DFT results

We ran r2SCAN on Fe<sub>4</sub>Al<sub>3</sub> in I4/mmm, No. 139 (remark: without LO-TO splitting) and found that its ω<sub>max</sub>(Γ) is 372 cm⁻¹. When CsLuO<sub>2</sub> in P6<sub>3</sub>/mmc, No. 194 (in the unit cell of RbLuO<sub>2</sub>) is calculated with B3LYP, the calculated min. direct gap is 4.943 eV. When Ba3SrTaNbS9 in P3m1 is calculated with TASK, the calculated min. direct gap is 1.239 eV. We ran HSE06 on YCu<sub>3</sub>Ga<sub>2</sub> in Cmmm, No. 65 and found that its volume per atom is 16 Å³/atom. We ran r2SCAN+rVV10+SOC on ZnWS<sub>4</sub> in P2/c, No. 13 and found that its volume per atom is 21 Å³/atom. We ran r2SCAN on HfNiGe in P6<sub>3</sub>mc, No. 186 and found that its c-axis resistivity scaling figure of merit (ρ<sub>0λ</sub>) is 72.41 10⁻¹⁶ Ω m². When Mo5WPt2 in C2/m is calculated with PBEsol, the compression modulus is 284 GPa. When Ir<sub>2</sub>Pt in Immm, No. 71 is calculated with LDA (VWN), the calculated band gap is 0.0 eV.